First-principles data

Compound & Theory & log10 of the specific contact resistivity in Ω·cm² \\
\hline
Ga-doped a-Ti$_{0.33}$Si$_{0.67}$/Si contact sample 4 (dopant on Si site 3, layer 1, coordination: 1 Ti + 3 Si) & a tunnelling model on HSE06+SOC & -8.93 \\
silicon contacted by amorphous Ti$_{0.50}$Si$_{0.50}$ (sample 6) with B in place of Si at site 1 of plane 4 (4 neighboring Si atoms) & a tunnelling model on HSE06+SOC & -9.21 \\
silicon contacted by amorphous Co$_{0.50}$Si$_{0.50}$ (sample 3) with P in place of Si at site 1 of plane 4 (4 neighboring Si atoms) & a tunnelling model on r2SCAN (VASP, relaxed) & -9.52 \\
S_Si defect with 6 Ti and 2 Si in its coordination shell at site 5 in plane 1 of the Si/a-Ti$_{0.50}$Si$_{0.50}$ junction (wide sample 8) & a tunnelling model on r2SCAN (VASP, relaxed) & -9.12 \\
Ga_Si defect coordinated to 2 Ge and 2 Si at site 2 in plane 4 of Si$_{0.5}$Ge$_{0.5}$/a-Ni$_{0.50}$(Si,Ge)0.50 junction sample 1 & a tunnelling model on r2SCAN (VASP, relaxed) & -9.42 \\
silicon contacted by amorphous Co$_{0.50}$Si$_{0.50}$ (sample 2) with Sb in place of Si at site 1 of plane 3 (4 neighboring Si atoms) & a tunnelling model on HSE06+SOC & -9.31 \\
silicon contacted by amorphous Mo$_{0.33}$Si$_{0.67}$ (sample 3) with Sn in place of Si at site 1 of plane 4 (4 neighboring Si atoms) & a tunnelling model on HSE06+SOC & -8.62 \\
Ga_Si defect coordinated to 1 Ge and 3 Si at site 1 in plane 3 of Si$_{0.5}$Ge$_{0.5}$/a-Ti$_{0.50}$(Si,Ge)0.50 junction sample 13 & a tunnelling model on HSE06 (our DFT code, unrelaxed) & -9.17 \\
silicon contacted by amorphous Zr$_{0.50}$Si$_{0.50}$ (sample 2) with Sn in place of Si at site 1 of plane 4 (4 neighboring Si atoms) & a tunnelling model on r2SCAN (VASP, relaxed, cells: 2, spin orbit: False) & -9.14 \\
P for Ge in plane 2 (site 3, with 1 Ge and 3 Si as neighbours) at a contact of amorphous Ti0.33(Si,Ge)0.67 on Si0.5Ge0.5, sample 3 & a tunnelling model on r2SCAN (our DFT code, on VASP's structure) & -9.50 \\
In-doped a-Ti$_{0.50}$Si$_{0.50}$/Si contact sample 11 (dopant on Si site 4, layer 3, coordination: 1 Ti + 4 Si) & a tunnelling model on r2SCAN (VASP, relaxed, spin orbit: False) & -8.98 \\
S_Si defect coordinated to 3 Ge and 1 Si at site 1 in plane 2 of Si$_{0.5}$Ge$_{0.5}$/a-Ti$_{0.50}$(Si,Ge)0.50 junction sample 10 & a tunnelling model on HSE06 (VASP, unrelaxed) & -9.37 \\
S-doped a-Ti$_{0.50}$Ge$_{0.50}$/Ge contact sample 1 (dopant on Ge site 4, layer 2, coordination: 1 Ti + 4 Ge) & a tunnelling model on r2SCAN (VASP, relaxed) & -9.51 \\
Sn for Si in plane 2 (site 4, with 2 Ti and 4 Si as neighbours) at a contact of amorphous Ti0.50Si0.50 on Si, sample 9 & a tunnelling model on HSE06+SOC & -9.10 \\
aluminum impurity occupying silicon site 3 in plane 5, surrounded by 4 Si, at an amorphous Ti$_{0.50}$Si$_{0.50}$ contact on silicon (wide sample 3) & a tunnelling model on r2SCAN (VASP, unrelaxed) & -9.08 \\
Se for Ge in the film (site 10, with 6 Ti and 1 Ge as neighbours) at a contact of amorphous Ti0.50(Si,Ge)0.50 on Si0.5Ge0.5, wide sample 3 & a tunnelling model on r2SCAN (VASP, relaxed) & -8.97 \\
Sb for Si in plane 5 (site 1, with 4 Si as neighbours) at a contact of amorphous Ti0.50Si0.50 on Si, sample 14 & a tunnelling model on r2SCAN (VASP, relaxed, spin orbit: False) & -9.57 \\
germanium contacted by amorphous Ti$_{0.50}$Ge$_{0.50}$ (sample 2) with Ga in place of Ge at site 1 of plane 3 (4 neighboring Ge atoms) & a tunnelling model on r2SCAN (VASP, relaxed) & -9.28 \\
In for Si in plane 2 (site 1, with 1 Ge and 3 Si as neighbours) at a contact of amorphous Ti0.33(Si,Ge)0.67 on Si0.5Ge0.5, sample 4 & a tunnelling model on HSE06+SOC & -8.95 \\
As_Ge on the film side of the a-Ti$_{0.50}$(Si,Ge)0.50/Si$_{0.5}$Ge$_{0.5}$ interface (site 3, coordinated by 1 Ti and 3 Si, sample 7) & a tunnelling model on r2SCAN (VASP, relaxed) & -9.11 \\
amorphous Ti$_{0.33}$(Si,Ge)0.67 contact to Si$_{0.5}$Ge$_{0.5}$ with Ge replaced by Al at film site 4 (neighbouring atoms 2 Ti, 3 Ge and 1 Si, sample 4) & a tunnelling model on HSE06+SOC & -8.67 \\
silicon contacted by amorphous Ti$_{0.33}$Si$_{0.67}$ (sample 1) with P in place of Si at site 1 of plane 5 (4 neighboring Si atoms) & a tunnelling model on HSE06+SOC & -9.50 \\
silicon contacted by amorphous Ti$_{0.50}$Si$_{0.50}$ (sample 14) with As in place of Si at site 4 of plane 4 (4 neighboring Si atoms) & a tunnelling model on HSE06+SOC & -9.45 \\
Se for Si in the film (site 13, with 6 Ti and 1 Si as neighbours) at a contact of amorphous Ti0.50Si0.50 on Si, sample 8 & a tunnelling model on r2SCAN (VASP, relaxed) & -9.14 \\
silicon contacted by amorphous Ni$_{0.50}$Si$_{0.50}$ (sample 4) with Se in place of Si at site 2 of plane 2 (4 neighboring Si atoms) & a tunnelling model on r2SCAN (our DFT code, on VASP's structure) & -9.33 \\
C for Si in the film (site 3, with 3 Ni and 2 Si as neighbours) at a contact of amorphous Ni0.50Si0.50 on Si, sample 3 & a tunnelling model on r2SCAN (VASP, relaxed) & -8.75 \\
Sb_Ge at the a-Ti$_{0.50}$(Si,Ge)0.50/Si$_{0.5}$Ge$_{0.5}$ contact (plane 4, site 3, 1 Ge + 3 Si neighbours, sample 8) & a tunnelling model on r2SCAN (VASP, relaxed, spin orbit: False) & -9.48 \\
silicon contacted by amorphous Co$_{0.50}$Si$_{0.50}$ (sample 2) with Ga in place of Si at site 1 of plane 4 (4 neighboring Si atoms) & a tunnelling model on r2SCAN (our DFT code, unrelaxed) & -9.40 \\
As-doped a-Co$_{0.50}$Si$_{0.50}$/Si contact sample 2 (dopant on Si site 1, layer 1, coordination: 1 Co + 3 Si) & a tunnelling model on HSE06+SOC & -8.87 \\
amorphous Ti$_{0.50}$Si$_{0.50}$ contact on Si (sample 7) with C in place of the Si atom at site 11 in the film (adjacent to 7 Ti and 2 Si) & a tunnelling model on r2SCAN (VASP, relaxed) & -9.12 \\
germanium contacted by amorphous Ti$_{0.50}$Ge$_{0.50}$ (sample 2) with As in place of Ge at site 1 of plane 3 (4 neighboring Ge atoms) & a tunnelling model on HSE06 (VASP, unrelaxed) & -9.57 \\